Simulation summary

We ran DFT (PBEsol) on intergranular diffusion of Cl along the Σ5 (310)[001] symmetrical tilt boundary in fcc Cu (remark: the same calculation in r2SCAN missed its lab check) and found that its migration barrier of the pair of substitutional Cl and a vacancy on Cu sites (along [001]) is 1.06 eV, its migration barrier of the pair of substitutional Cl and a vacancy on Cu sites (along [1-30]) is 1.30 eV, its migration barrier of the Cl interstitial or interstitialcy (along [001]) is 0.58 eV and its migration barrier of the Cl interstitial or interstitialcy (along [1-30]) is 1.04 eV.